## In2GeTe(1 1 0) surface in I-42d
r2SCAN results
remark: on (110), next to Ge and In
barrier to splitting gaseous H2 in r2SCAN: 1.112 eV
energy of H2's fragments side by side in r2SCAN: -0.26 eV
transition-state energy for splitting H2 in r2SCAN: 1.11 eV

## CdZr6N4 in Cmcm
r2SCAN results
net magnetic moment: 0.00 μB per atom